Ca3In2As4 in C2/m; LDA; formation energy: -0.8 eV per atom